{"compound": "CaC₂N₂S₂", "space_group": "C2/c", "method": "r2SCAN meta-GGA", "enthalpy of formation [eV/atom]": -0.56}